Calculated properties

- Mg2Cd3TeS4 (space group I-4m2), (001) surface plane: r²SCAN surface energy 0.50 J/m²
- Cu6Zn2Ge (space group P-1), (210) surface: r²SCAN surface energy 1.18 J/m²
- Zr2MoSi2 (space group P4/mbm), (201) surface plane: r²SCAN surface energy 2.18 J/m²
- YCo9Si2 (space group I4_1/amd), (100) surface plane: r²SCAN surface energy 2.06 J/m²
- Co2NiGe2 (space group Pmma), (001) surface plane: r²SCAN surface energy 1.65 J/m²
- Cd6GeO8 (space group Fm-3m), (331) surface plane: r²SCAN (remark: may be polar) surface energy 1.35 J/m²
- LiCa3Te4 (space group Pm-3m), (110) surface plane: r2SCAN+rVV10 surface energy 0.45 J/m²
- YZnAsO (space group P4/nmm), (102) surface plane: r²SCAN surface energy 0.74 J/m²
- Ta2Fe3Ga (space group P6_3/mmc), (10-13) surface plane: r²SCAN surface energy 2.75 J/m²
- SrCdBi2 (space group I4/mmm), (103) surface: r2SCAN+rVV10 surface energy 0.61 J/m²
- RbSmSe4 (space group P4/nbm), (001) surface plane: r2SCAN+rVV10 (remark: may be polar) surface energy 0.84 J/m²
- Ca2BeN2 (space group I4/mmm), (110) surface plane: r²SCAN surface energy 0.77 J/m²
- Sc3Ru2Au (space group P-3m1), (0001) surface plane: r²SCAN surface energy 1.73 J/m²
- NiTeO4 (space group P2_1/c), (10-1) surface plane: r²SCAN surface energy 1.13 J/m²
- Cu2MgSiSe2S2 (space group Pmn21), (010) surface: r2SCAN+rVV10 surface energy 0.40 J/m²
- Sc3GeN2 (space group P63/mmc), (10-11) surface: r²SCAN surface energy 1.62 J/m²
- SrIn2 (space group P6_3/mmc), (10-12) surface plane: r2SCAN+rVV10 surface energy 0.83 J/m²
- SnV6O12 (space group R-3), (01-12) surface plane: r²SCAN surface energy 1.12 J/m²
- wolframite nickel tungstate, (120) surface plane: r²SCAN surface energy 1.02 J/m²
- Ho2Ir2Si (space group C2/c), (11-1) surface plane: r²SCAN surface energy 1.40 J/m²
- Na6ScTa3Si6O24 (space group P1), (010) surface plane: r²SCAN surface energy 1.07 J/m²
- AsTeSe3 (space group P2_1/m), (201) surface plane: r2SCAN+rVV10 (remark: perhaps lowered by a distortion) surface energy 0.25 J/m²
- HfTa3Si2 (space group Fmm2), (100) surface plane: r²SCAN surface energy 2.63 J/m²
- B2 YMg (space group Pm-3m), (310) surface: r²SCAN surface energy 1.11 J/m²
- LuHgIn (space group P63mc), (0001) surface: r²SCAN surface energy 1.07 J/m²
- Mg2GeO4 (space group Fd-3m), (100) surface: r²SCAN surface energy 1.66 J/m²
- ferroelectric lithium tantalate, (01-12) surface plane: r²SCAN surface energy 1.07 J/m²
- PtInGe (space group P4/nmm), (201) surface: r²SCAN surface energy 0.88 J/m²
- ordered CuTe0.5Se1.5 (space group Cc), (010) surface plane: r²SCAN surface energy 0.19 J/m²
- Sr2Au5Zn5 (space group Cmmm), (130) surface plane: r²SCAN surface energy 0.89 J/m²
- dolomite (calcium magnesium carbonate), (10-17) surface plane: r²SCAN surface energy 0.73 J/m²
- ordered ScSe0.8S0.2 (space group I4/m), (001) surface plane: PBEsol surface energy 0.52 J/m²